Formula & Symmetry & System & Functional & Result & measured \\
\hline
pyrochlore lutetium pyrogermanate & Fd$\bar{3}$m, no. 227 & - & rev-vdW-DF2 & calculated widest band gap in the vicinity of the Fermi level 3.340 eV; calculated E$_{gap}$ (HOMO-LUMO) 3.340 eV & - \\
ordered Cd$_{0.8}$Zn$_{0.2}$Se$_{0.2}$Te$_{0.8}$ & Cm, no. 8 & neutral Te vacancy (site 3 of 4), 30-atom cell & PBEsol & calculated widest band gap in the vicinity of the Fermi level 0.615 eV; calculated E$_{gap}$ (HOMO-LUMO) 0.615 eV & - \\
Al4PAsSb2 & I-4 & neutral Sb vacancy (site 2 of 2), 40-atom cell & SOGGA11-X & calculated widest band gap in the vicinity of the Fermi level 1.520 eV; calculated E$_{gap}$ (HOMO-LUMO) 0.000 eV; M$_{tot}$ per cell 1 μ_B; maximum local spin moment 0.046 μ_B & - \\
HfGe$_{2}$SiO$_{8}$ & C2/m, no. 12 & - & r²SCAN50 & calculated widest band gap in the vicinity of the Fermi level 8.130 eV; calculated E$_{gap}$ (HOMO-LUMO) 8.130 eV & - \\
HgZnSe2 & P3m1 & - & HSE06 & calculated widest band gap in the vicinity of the Fermi level 0.487 eV; calculated E$_{gap}$ (HOMO-LUMO) 0.487 eV & - \\
ordered CuGa$_{0.5}$Al$_{0.5}$Se$_{2}$ & I$\bar{4}$2m, no. 121 & - & r2SCAN & calculated widest band gap in the vicinity of the Fermi level 0.623 eV; calculated E$_{gap}$ (HOMO-LUMO) 0.623 eV & CuGa0.5Al0.5Se2 (alloy): band gap = 2.21 eV (single crystal, 10 K, from A exciton series, wavelength-modulated reflectivity) \\
SrPbHf2O6 & Imm2 & neutral O vacancy (site 2 of 3), 30-atom cell & LDA & calculated widest band gap in the vicinity of the Fermi level 1.738 eV; calculated E$_{gap}$ (HOMO-LUMO) 0.787 eV & - \\
ordered InP$_{0.75}$As$_{0.25}$ & Pmm2, no. 25 & neutral In vacancy (next to 1 As and 3 P), 32-atom cell & HSE06 & calculated widest band gap in the vicinity of the Fermi level 0.938 eV; calculated E$_{gap}$ (HOMO-LUMO) 0.000 eV & - \\